r2SCAN+rVV10 predicts that a top La atom (originally bonded to 9 F) carrying 2 SCH3 (the surface has 2 F fewer) on LaF3(0001) (1.33 nm² cell) has a Bader charge of the La atom of 2.30 e, a total Bader charge of the ligands of -1.28 e, an outward displacement of the La atom of 0.00 Å, a length of the La atom's shortest bond to the surface of 2.41 Å and a number of the La atom's remaining bonds to the surface of 8.